## Ta3WC4 in Pmmm, #47
DFT (LDA) results
electronic density of states near the Fermi level (within about 0.2 eV): 0.344 states/eV per atom

## HfTiSi2 in P21/m, -0.8% uniaxial strain along [001]
DFT-PBEsol results
electronic density of states near the Fermi level (within about 0.2 eV): 0.268 states/eV per atom
total energy per atom referenced to zero strain: 0.556 meV atom⁻¹
σ (uniaxial, tension positive): -1.436 GPa